{"compound": "Rb2TiSi3O9", "space_group": "P63/m", "system": "temperature: 300", "method": "HSE06", "lattice thermal conductivity in its best direction at 300 K by the Boltzmann equation in HSE06 [W/(m K)]": 3.25, "mean lattice thermal conductivity with one isotope of each element at 300 K by the Boltzmann equation in HSE06 [W/(m K)]": 2.60, "share of the heat-carrying phonons' scattering that is by four-phonon collisions at 300 K by the Boltzmann equation in HSE06 [%]": 12.5, "free path beyond which half of the heat is carried at 300 K by the Boltzmann equation in HSE06 [nm]": 4.2, "lattice thermal conductivity along a at 300 K by the Boltzmann equation in HSE06 [W/(m K)]": 2.23, "lattice thermal conductivity along b at 300 K by the Boltzmann equation in HSE06 [W/(m K)]": 2.23}
{"compound": "Ti2VO4", "space_group": "C2/c", "system": "double counting: following, bands: r2scan, kelvin: 600, wavelength: 633", "method": "r2SCAN+DMFT at 600 K with no U on the anions, paramagnetic, from the conductivity under 0.5 eV", "remark": "as a metal, which may be false", "plasma energy of the conductivity under 0.5 eV by DMFT [eV]": 2.25}
{"compound": "Cd2TeSe", "space_group": "P-4m2", "method": "r2SCAN+rVV10", "density-of-states mass of the electrons [mₑ]": 0.09, "density-of-states mass of the holes [mₑ]": 1.35, "electrons' least distance to the next band, among the states near their edge [eV]": 2.16, "electron mass in the lightest direction [mₑ]": 0.10, "electron mass in the heaviest direction [mₑ]": 0.10, "distance from the electrons' edge to the other spin's [eV]": 0.00}
{"compound": "Ir₂Ru₃La₈", "space_group": "C2/m", "method": "r2SCAN", "density [g/cm³]": 7.64, "energy above competing phases [meV/atom]": 36, "cohesive energy [eV/atom]": 5.40, "states at Fermi level [per eV per atom]": 0.34}